Calculated properties

When Pt₂GaSi (Pmmn, no. 59) is calculated with DFT-r2SCAN, the nearest neighbours (Pt–Si) is 2.47 Å and the nearest neighbours (Pt–Ga) is 2.63 Å.
We ran DFT-r2SCAN on Li₃Pa₃HfSe₈ (R3̄m, no. 166) and found that its nearest neighbours (Hf–Se) is 2.71 Å, its nearest neighbours (Li–Se) is 2.77 Å and its nearest neighbours (Pa–Se) is 2.90 Å.
We ran r2SCAN+U on vistepite (Mn₄SnH₂Si₄B₂O₁₈) and found that its nearest neighbours (H–O) is 0.98 Å, its nearest neighbours (B–O) is 1.45 Å, its nearest neighbours (Si–O) is 1.60 Å, its nearest neighbours (Sn–O) is 2.05 Å and its nearest neighbours (Mn–O) is 2.11 Å.
We ran DFT-r2SCAN on Ag2TeSe3 (Immm) and found that its nearest neighbours (Ag–Se) is 2.80 Å and its nearest neighbours (Te–Se) is 2.84 Å.
When FeCoPd₆ (P4/mmm, no. 123) is calculated with DFT-r2SCAN, the nearest neighbours (Co–Pd) is 2.71 Å, the nearest neighbours (Fe–Pd) is 2.71 Å and the nearest neighbours (Pd–Pd) is 2.71 Å.
When Li2InGaSe4 (I-4) is calculated with r2SCAN+rVV10, the nearest neighbours (Ga–Se) is 2.41 Å, the nearest neighbours (Li–Se) is 2.51 Å and the nearest neighbours (In–Se) is 2.59 Å.
When CaVMoO₆ (Cc, no. 9) is calculated with r2SCAN+U, the nearest neighbours (V–O) is 1.72 Å, the nearest neighbours (Mo–O) is 1.81 Å and the nearest neighbours (Ca–O) is 2.34 Å.
We ran DFT-r2SCAN on Zr2TiS4 (C2/m) and found that its nearest neighbours (Ti–S) is 2.49 Å and its nearest neighbours (Zr–S) is 2.56 Å.
When Ca₂Au₂InGa₃ (Cm, no. 8) is calculated with DFT-r2SCAN, the nearest neighbours (Au–Ga) is 2.69 Å, the nearest neighbours (Ga–Ga) is 2.69 Å, the nearest neighbours (In–Ga) is 2.78 Å and the nearest neighbours (Ca–Au) is 3.00 Å.
We ran DFT-r2SCAN on TiFeSb (Pnma, no. 62) and found that its nearest neighbours (Fe–Sb) is 2.56 Å and its nearest neighbours (Ti–Fe) is 2.57 Å.
When TlAgSe (P6̄m2, no. 187) is calculated with r2SCAN+rVV10, the nearest neighbours (Ag–Se) is 2.60 Å and the nearest neighbours (Tl–Se) is 3.41 Å.
We ran DFT-r2SCAN on FeNi₅Al₆ (Cmmm, no. 65) and found that its nearest neighbours (Fe–Al) is 2.47 Å and its nearest neighbours (Ni–Al) is 2.47 Å.